Computed values

OH-covered m-HfO2(-111) (terminal hydroxyls: 2.3 nm⁻², bridging hydroxyls: 2.3 nm⁻²), MoCl5 adsorbed, 1.31 nm² cell, gas at 10 Pa | transition-state theory on HSE06-D3(BJ)//r2SCAN+rVV10 (remark: not checked against measurements; includes a rearrangement of the surface) | log10 of the fractional coverage of physisorbed or chemisorbed intact molecules in equilibrium with the gas at 250 °C, not counting reactions: 0.0